Simulation summary

film of cubic BaZrO3(100) on cubic InAs(110), lattice match 2 | r2SCAN+rVV10 with HSE06 band edges | valence offset (film less substrate) -1.97 eV | conduction offset (film less substrate) 2.42 eV
film of cubic AlP(110) on fergusonite NdNbO4(010) | r2SCAN+rVV10 with HSE06 band edges (remark: 4f levels left out) | valence offset (film less substrate) 3.27 eV | conduction offset (film less substrate) 0.347 eV
film of tetragonal LaOCl(001) on kesterite Cu2ZnGeTe4(001) | r2SCAN+rVV10 with HSE06 band edges | valence offset (film less substrate) -2.54 eV | conduction offset (film less substrate) 2.68 eV
P21/c TaON(100) on Pmc21 ScAlN2(010) [wurtzite (10-10)] | r2SCAN+rVV10 with HSE06 band edges | valence offset (film less substrate) -2.27 eV | conduction offset (film less substrate) -3.41 eV
Fm-3m NaBr(110) on P63/mmc AgAlO2(10-10), fit 2 | r2SCAN+rVV10 with HSE06 band edges | valence offset (film less substrate) -0.615 eV | conduction offset (film less substrate) 1.85 eV
P42/mnm MgF2(110) on C2/c Lu2SiO5(10-1) | r2SCAN+rVV10 with HSE06 band edges | valence offset (film less substrate) -2.26 eV | conduction offset (film less substrate) 0.857 eV
film of hexagonal WSe2(0001) on rhombohedral MgAl2Se4(0001) | r2SCAN+rVV10 with HSE06 band edges | valence offset (film less substrate) 0.249 eV | conduction offset (film less substrate) -0.294 eV
film of cubic CsBr(110) on SnSe(100) [Pnma] | r2SCAN+rVV10 with HSE06 band edges | valence offset (film less substrate) -2.02 eV | conduction offset (film less substrate) 2.56 eV
Fm-3m CaF2(111) on C2/c LaNbO4(110), fit 2 | r2SCAN+rVV10 with HSE06 band edges | valence offset (film less substrate) -3.04 eV | conduction offset (film less substrate) 1.19 eV
film of orthorhombic CaCl2(010) on β-SiB3(010) | r2SCAN+rVV10 with HSE06 band edges | valence offset (film less substrate) -3.11 eV | conduction offset (film less substrate) 1.75 eV
film of rock-salt LiF(100) on hexagonal WS2(0001), lattice match 2 | r2SCAN+rVV10 with HSE06 band edges | valence offset (film less substrate) -3.91 eV | conduction offset (film less substrate) 6.43 eV
film of 4H-CdBr2(0001) [4H polytype] on zinc-blende BeTe(111)B | r2SCAN+rVV10 with HSE06 band edges | valence offset (film less substrate) -3.57 eV | conduction offset (film less substrate) -2.06 eV
Fm-3m BaO(100) on Pnnm FeAs2(010), fit 2 | r2SCAN+rVV10 with HSE06 band edges | valence offset (film less substrate) 0.183 eV | conduction offset (film less substrate) 2.09 eV
film of tetragonal Ba3In2O6(001) on stannite Cu2CdGeTe4(001) | r2SCAN+rVV10 with HSE06 band edges | valence offset (film less substrate) -1.65 eV | conduction offset (film less substrate) -0.0599 eV
film of cubic SrMnO3(111) on orthorhombic Si2N2O(110) | r2SCAN+rVV10 with HSE06 band edges | valence offset (film less substrate) -0.198 eV | conduction offset (film less substrate) -4.90 eV
film of tetragonal BiOBr(001) on tetragonal ZrO2(001) | r2SCAN+rVV10 with HSE06 band edges | valence offset (film less substrate) 0.936 eV | conduction offset (film less substrate) -1.96 eV